vdW-DF3-opt2 run on zinc blende BN finished: calculated band gap = 4.47 eV [measured: band gap = 6.4 eV (zincblende, 300 K)]